DFT results

oxygen vacancy near the a-Al2O3/β-Ga2O3(-201) interface, 4.4 Å from interface 2 in a-Al2O3, coordinated by 3 Al
functional: TASK
remark: one site in one model; one charge is only metastable; the same calculation in HSE06 missed its lab check
thermodynamic transition level ε(+1/0) relative to the β-Ga2O3 VBM: 4.23 eV